Q: What does rev-vdW-DF2 give for substitutional Sn at the Ti site 1.0 Å below the Si-terminated C54-TiSi₂(111) surface (Sn relaxes to an off-site position, axes chosen so that a < b < c) (remark: the clean surface is partly reconstructed)?
A: The h_Sn above the clean-surface top atomic plane is 1.15 angstrom, the Sn displacement from the ideal lattice site is 2.15 angstrom, the nearest Sn–Si separation is 2.70 angstrom, the partial charge on Sn from Bader analysis is 0.34 e and the maximum host-atom displacement Δr_max is 0.29 angstrom.